DFT results

intermetallic ScHfNi$_{2}$ [Cmmm, #65] by DFT-r2SCAN => atomic volume 15.7 Å³ per atom
magnesium mercury telluride Mg$_{3}$HgTe$_{4}$ [P$\bar{4}$3m, #215], under uniaxial strain of +1.5% in the [001] direction by AM05 => lowest optical-branch frequency at the BZ center (negative for an imaginary mode) 32.56 1/cm
Cu2HgGeS2Te2 [Fmm2] by DFT-HSE06 => ΔH$_{f}$ -0.27 eV atom⁻¹
In3VSe4 [I-43m] by DFT (LDA) => atomic volume 25.7 Å³ per atom
hafnium gallium phosphide Hf$_{4}$GaP [I422, #97] by DFT-HSE06 (remark: doubtful: it includes the strain energy of another functional's geometry) => ΔH$_{f}$ -0.83 eV atom⁻¹
orthorhombic antimony selenide [Pnma, #62], -3% (010) biaxial strain by HSE06+D3 => distance from selenium to the furthest atom in its first coordination sphere 2.771 Å, (010) out-of-plane strain 1.389 %
intermetallic NbRh [P2$_{1}$/m, #11] by WC => mean density of states in a window of roughly ±0.2 eV centred on E$_{F}$ 0.763 states/eV per atom, mean carrier speed at the Fermi energy 4.422 10⁵ m/s
intermetallic PtPd$_{6}$Ag [Fm$\bar{3}$m, #225] by DFT-PBEsol => ν (Hill average) 0.366, aggregate compressional wave velocity V$_{P}$ 4.635 km/s, aggregate shear-wave velocity V$_{S}$ 2.130 km/s, θ$_{D}$^el 291.1 K